Calculated properties

Within MACE-MPA-0 (machine-learned potential), HIrS2 in R3m (remark: doubtful: it relaxed to a cell whose proportions differ from the given one's by over 8%) is found to have a lowest zone-center optical phonon frequency (negative if imaginary) of 259.5 1/cm.

Within rSCAN, BaPtZn in P-6m2 is found to have a theoretical VBM–CBM gap of 0.00 eV.

Ti2CN in Cmc2_1 was studied in OFR2, where its cell volume per atom equals 10.2 Å^3/atom.

PtSr2O4 in Cmmm (cell parameters taken from Ca2PtO4) was studied in r²SCAN, where its static dielectric constant equals 11.3.

sodium hexachlorostannate (Na2SnCl6) in P-31m was studied in SevenNet-0 (machine-learned potential), where its ΔEf equals -1.40 eV atom⁻¹.

Cd5SSeTe3 in R3m (-1.6% [0001] uniaxial strain) was studied in PET-OMAD-S (machine-learned potential) (remark: without LO-TO splitting), where its maximum zone-center phonon frequency (no LO-TO splitting) equals 271 1/cm.

Within r²SCAN, Gd3Sc3TeO12 in R3 is found to have a hole conductivity effective mass (directional harmonic mean) of 2.410 m_0, a modulus of rigidity (Hill average) of 72.97 GPa, a Young's modulus (Voigt–Reuss–Hill average) of 189.1 GPa, a max. Γ phonon freq. (computed cell) of 725.2 1/cm, a maximum local spin moment of 6.895 μB and a ΔE_mix vs. R-3 Gd6TeO12 and R-3 Sc6TeO12 of 25.34 meV atom⁻¹.

Within AM05, PbZnAg2S4 in I-4 is found to have a theoretical VBM–CBM gap of 0.00 eV.

Within OFR2, HfSiC2 in P3m1 is found to have a hole conductivity effective mass (directional harmonic mean) of 0.936 m_0.

Ga4N3P in P3m1 was studied in PBEsol, where its average DOS within approximately ±0.2 eV of the Fermi level equals 0.057 states/eV per atom.

Within PBEsol, TiNbSi in P-62m is found to have a lowest zone-center optical phonon frequency (negative if imaginary) of 148.6 1/cm.

Within LDA, Ga5ZnY in P4/mmm is found to have an average DOS within approximately ±0.2 eV of the Fermi level of 0.289 states/eV per atom.

Within PBEsol, NbTi3 in I4/mmm is found to have a lowest zone-center optical phonon frequency (negative if imaginary) of 113.8 1/cm.

Within MACE-MPA-0 (machine-learned potential), Ca8N2P2TeSe in Amm2 is found to have a ΔEf of -1.27 eV atom⁻¹.

Al3Ga2P5 in R3m (P = 4 GPa) was studied in r²SCAN, where its lowest zone-center optical phonon frequency (negative if imaginary) equals 67.33 1/cm, its direction-averaged optical dielectric constant equals 8.015, its polarization-averaged long-wavelength refractive index equals 2.831 and its birefringence n∥ − n⊥ relative to the optic axis equals -0.015.

Within PET-OMat-S+D3(BJ) (machine-learned potential), Zr3SSe5 in P3m1 ((0001) in-plane biaxial strain of -1%) is found to have a cell volume per atom of 23.6 Å^3/atom.